Computed values

AlMe2Cl adsorbed on GaN(0001), with H on three in four of the top Ga atoms, coverage 0.95 per nm², intact; r2SCAN+rVV10 (remark: the slab has an unscreened polarization field; a bond of the surface opens); shortest bond from adsorbate Cl to surface Ga 2.40 Å; shortest bond from adsorbate C to surface Ga 2.25 Å; shortest bond from adsorbate Al to surface H 1.70 Å; largest change in Al-Cl bond length on adsorption 0.116 Å; largest change in Al-C bond length on adsorption 0.075 Å; largest change in C-H bond length on adsorption 0.012 Å
SiCl4 on a fluorinated β-Ga2O3(010) slab with 2.9 terminal and 8.7 bridging F per square nanometre, coverage 0.73 per nm², intact; r2SCAN+rVV10 (remark: the surface is metastable, as it has a lower form; at best metastable, as a reacted form is lower in r2SCAN+rVV10); shortest bond from adsorbate Cl to surface Ga 2.45 Å; shortest bond from adsorbate Si to surface F 1.81 Å; largest change in Si-Cl bond length on adsorption 0.144 Å